DFT results

interstitial F at the metastable form of the Σ5 (310)[001] symmetric tilt grain boundary in θ-CuAl2, energetically preferred site, 0.91 nm² of boundary area per solute atom / r2SCAN / shortest F-Al distance from the solute 1.79 Å / Voronoi atomic volume of segregated F 15.4 Å³
interstitial F at the Σ3 (112)[1-10] symmetric tilt grain boundary in CsCl-type RuAl, most stable site, one solute atom per 0.87 nm² / r2SCAN (remark: the host has moments that may be an artifact) / shortest F-Al distance from the solute 1.76 Å / shortest F-Ru distance from the solute 2.31 Å / net atomic charge of the F solute (Bader) -0.99 e / Voronoi atomic volume of segregated F 10.3 Å³